[SevenNet-l3i5 (machine-learned potential)] Ta2Ni3Rh (R-3m): ΔH_f = -0.3 eV/atom
[DFT-r2SCAN] rhombohedral La2Sc2InN5 (R3m, rhombohedral): volume per atom = 14 Å³/atom
[DFT-HSE06] hexagonal Sc4InAl (P-6m2, hexagonal), +3% shear strain between [0001] and [1-100]: calculated VBM–CBM gap = 0.0 eV
[DFT-r2SCAN] cubic CdThF6 (Fm-3m, cubic), on the lattice of CaThF6: mean nearest-neighbor separation = 2.245 Å, average distance from the Cd site to its 6 nearest neighbors = 2.246 Å